Simulation summary

P-phase copper(I) tetrathiomolybdate
functional: HSE06+SOC
undoped a-axis Seebeck coefficient at 900 K: 325 uV/K
thermoelectric power of the undoped crystal parallel to the c axis at 900 K: -59 uV/K